Computed values

ZrPbO2Se (space group P4/mmm), at 12 GPa
functional: DFT-PBEsol
unit-cell parameter a: 4.050 Å
length of lattice vector c: 5.162 Å
mass density: 8.030 g cm⁻³
mean NN distance: 2.304 Å
shortest Pb–X distance (X in the first shell): 2.864 Å
longest Pb–neighbour distance in the first coordination sphere: 2.864 Å

Pb3La5Cl (space group P63/mcm)
functional: DFT-PBEsol
unit-cell parameter a: 9.642 Å
length of lattice vector c: 6.783 Å
mass density: 8.220 g cm⁻³
mean NN distance: 3.188 Å